Relaxed structures from a DFT study of the gas-phase insertion Pt(CH3)3Cp + SiF2 → Pt(SiF2CH3)(CH3)2Cp

They can include metastable forms and fragments. Learned potentials proposed many of the starting structures.

A free molecule (8 C, 2 F, 14 H, 1 Pt and 1 Si atoms, singlet), relaxed in ωB97X-D3(BJ):
26
pbc="F F F"
Pt -0.299 -0.303 0.212
C -2.314 0.081 0.445
H -2.833 0.241 -0.509
H -2.747 -0.802 0.939
H -2.481 0.96 1.086
C -0.759 -0.919 -1.704
H -1.35 -0.199 -2.286
H -1.35 -1.844 -1.617
H 0.168 -1.141 -2.255
C 1.283 2.029 -1.779
H 1.266 1.334 -2.632
H 1.302 3.061 -2.165
H 2.208 1.85 -1.209
Si -0.2 1.756 -0.703
F -0.148 2.851 0.478
F -1.488 2.178 -1.563
C 1.839 -1.03 0.673
H 2.65 -0.983 -0.052
C 1.002 -2.17 0.934
H 1.029 -3.113 0.387
C 0.123 -1.848 1.988
H -0.646 -2.496 2.405
C 0.396 -0.493 2.395
H -0.095 0.046 3.204
C 1.489 -0.014 1.616
H 1.956 0.967 1.712
